| formula | symmetry | case | theory | density of states N(E) averaged over approximately EF ± 0.2 eV [states/eV per atom] |
|---|---|---|---|---|
| hexagonal Mg3PtSi2Y3 | P-62m | (10-10) face, 12.4 Å film | DFT (PBEsol) | 0.478 |
| orthorhombic MgZr3 | Pmmn | - | hybrid DFT (HSE06) | 0.665 |